Simulation summary

According to ωB97M-V/SMD//B3LYP-D4, the Si-Si cleavage reaction between F⁻(aq) and the Si(SiH3)F2-SiH3 cluster model of silicon (6 additional explicit H₂O, etchant at 1 mol L⁻¹, associative reaction path) (remark: this method missed its lab check; the change with temperature is unreliable) has a ΔG‡ at 80 °C (maximum rise in G from the reactants or any prior on- or off-path minimum) of 62.4 kJ/mol and a common logarithm of the transition-state theory (TST) rate per bond per second in 1 molar etchant at 80 °C of 3.6. At the r2SCAN with HSE06 band edges level, a gallium substitutional on tantalum (Ga(Ta)) in Aurivillius-phase SBT (space group Cmc2_1, No. 36) (remark: a further charge may be stable) shows a highest stable defect charge state of 1 e and a lowest thermodynamically stable charge state of -2 e. According to PBEsol (partly with r2SCAN force constants) + T-matrix, a magnesium substitutional on carbon (Mg(C)) in 4H-silicon carbide (4H, C k site, +4 charge state, off-center Mg, resembling a vacancy–interstitial pair) (remark: not checked against measurements; the defect's scattering is probably a little low; a charged defect's resonance can depend on the cell's size; from a small supercell, whose images affect the defect strongly; rough, as an atom is too loosely held to be harmonic) has a lowest phonon resonance frequency (sharp or broad resonance) in the scattering phase shifts of 0.38 THz. At the RPBE ΔSCF on r2SCAN+rVV10 geometries level, an N atom (in C6H18N3Sn; bonded to 2 C and Sn, and to Cu of the surface) of reacted Sn(NMe2)4 (split into C6H18N3Sn (on Cu) and C2H6N (on Cu)) on bare Cu(111) (coverage 0.67 per nm²) (remark: its lab check passed, but had no case like this; other products may be lower) shows a binding energy of the N 1s photoemission line (zero at the Fermi level, calibrated using one measured line) of 397.96 eV. According to GGA-PBEsol, the band of the Si-O stretch of OH bonded to Si (2 modes per cell) at the reacting site after the step Hf-O-H* + GaMe3 → Hf-O-GaMe2* + CH4 (earlier: HfCl4 binds at O-H and loses Cl as HCl, then H2O replaces the grafted group's Cl with OH, releasing HCl (three times)) on α-cristobalite SiO2(101) with a single-silanol density of 4.9 nm⁻² (1.6 nm² surface cell) (remark: such values missed their lab check in r2SCAN+rVV10; the product may have lower forms) has an intensity-weighted average harmonic wavenumber of 938 cm⁻¹. According to PW6B95-D3(BJ)//ωB97X-D3(BJ), the gas-phase protolysis Mo((CH3)3CN)2(N(CH3)2)2 + CH3OH → Mo((CH3)3CN)2(N(CH3)2)(CH3O) + HN(CH3)2 (remark: the same calculation in ωB97M-V missed its lab check on transition metals' reaction enthalpies) has a heat of reaction ΔH at 298 K of -25.6 kJ/mol. At the r2SCAN+rVV10 level, the reaction N2H4(g) → NH2* + NH2* (dissociative adsorption; NH2 goes to the N atom and NH2 to the In atom) at two bonded surface atoms (bare In and bare N) on InN(10-10) clean surface (1.61 nm² supercell) shows a r(N-N), bond formed, in the product geometry of 1.49 Å and a length of the newly formed N-In bond in the product of 2.22 Å. According to DD-r2SCAN + one-dimensional multiphonon theory with HSE06 coupling, a cobalt substitutional on titanium (Co(Ti)) in anatase titania (overall spin moment 4 μB when the defect charge is -1, 3 μB when it is -2) (remark: the host also self-traps holes; from an extrapolated curve; other routes probably dominate; such values missed their lab check badly, and real capture can be far faster) has a σ_p (direct multiphonon, 300 K, q = -2) of 4e-21 cm². At the PBEsol ΔSCF on r2SCAN+rVV10 geometries level, a surface Mo atom (bonded to 10 Mo, and to Al of the adsorbate; level with the adsorbate-free surface's top heavy atom) beside intact adsorbed AlHMe2 on clean (110) surface of molybdenum (coverage 0.89 × 10¹⁴ cm⁻²) (remark: its lab check passed, but had no case like this; partly dissociated, with a bond stretched by over 18%; at best metastable, as a reacted form is lower) shows a binding energy of the Mo 3d5/2 photoemission line (zero at the Fermi level, calibrated using one measured line) of 227.60 eV and a Mo 3d5/2 relative binding energy (substrate line set to zero) of -0.30 eV. According to a mean-field microkinetic model on optB88-vdW//rev-vdW-DF2 (worse than guessing on published processes), thermal ALD of CuAl2 on Al-terminated θ-CuAl2(001) from Cu(acac)2, then AlH(CH3)2 (doses: 10 Pa for 2 s then 100 Pa for 10 s, with 5 s purges, acac: acetylacetonate) (remark: this model missed its lab check; the precursor already loosens a ligand as it lands; the model has no sink for the precursor's carbon, so any that stays limits growth; saturation is unsure, as dense layers rebuild the surface; the cycles deposit an excess of the co-reactant's metal, with solid Al2O3 favoured; the co-reactant alone keeps depositing its own metal; not yet steady) has a net per-cycle Al growth at 200 °C of 16 atoms/nm² and a net per-cycle Cu growth at 200 °C of 0.027 atoms/nm². According to HSE06 on r2SCAN geometries, a Ga atom (bonded to 4 O at 1.84 to 1.92 Å) (the lower in coupling of 2 such) in In-Ga-Zn oxide (amorphous, 2:3:1 metal atomic ratio) (pristine structure from quench run 7) (remark: such values missed their lab check; a learned potential made the glass) has a ⁷¹Ga NMR quadrupolar coupling parameter C_Q of -15.9 MHz. At the optB86b-vdW on r2SCAN geometries level, Ti migration by the interstitial mechanism in HfB2 (space group P6/mmm) (remark: not checked against measurements; may not be converged with the cell's size) shows a transition-state solution energy of Ti, highest saddle, vs. elemental bulk Ti of 12.83 eV. According to transition-state theory on r2SCAN+rVV10, a single Ru adatom on monolayer 1T-PtSe2 (remark: this method missed its lab check on barriers; may depend on the cell and k-mesh; the prefactor is assumed, and may be tenfold off) has a Γ_hop per path in the easiest direction at 25 °C of 0.14 s⁻¹, a Γ_hop per path in the easiest direction at 100 °C of 95 s⁻¹, a Γ_hop per path in the easiest direction at 250 °C of 180000 s⁻¹ and a Γ_hop per path in the easiest direction at 400 °C of 1.3e+07 s⁻¹. At the rev-vdW-DF2 level, solid Pd(C11H11N2)(hfac) (C11H11N2 has SMILES Cc1cc(C)c(-c2ccccn2)[n-]1) (molecular crystal, space group P21/c, 4 formula units per primitive cell, an ordered model of a disordered crystal) shows a mean distance between bonded palladium and oxygen atoms of 2.025 Å, a mean distance between bonded palladium and nitrogen atoms of 1.993 Å, a shortest intermolecular H···H distance of 2.18 Å, a shortest intermolecular F···H distance of 2.46 Å, a shortest intermolecular F···C distance of 3.12 Å and a shortest intermolecular Pd···C distance of 3.32 Å. According to RPBE on r2SCAN+rVV10 geometries, a short-circuited capacitor of monoclinic P21/c Hf0.5Zr0.5O2 (001) between O-terminated RuO2(100) electrodes (8 cation planes thick, ordered alloy, clamped to the polar phase's lattice, twofold axis a along the polar phase's long axis, rutile RuO2 strained to fit the film, abrupt single-domain model) (remark: not checked against measurements) has a magnitude of the out-of-plane electric field in the film of 0.0 MV/cm. According to TASK, N on Si's site with added H near the interface of SiO2 on Si0.75Ge0.25(001) strained to Si (within Si0.75Ge0.25, 8.1 Å from interface no. 1) (remark: one site in one model; one charge is only metastable; the passivant doesn't stay bonded at the defect; the same calculation in HSE06 missed its lab check) has an ε(+1/0) − E_VBM, Si0.75Ge0.25 of -0.80 eV.